We ran hybrid DFT (HSE06) on AgCoF3 [R-3c, #167] and found that its theoretical Eg (direct) is 3.08 eV.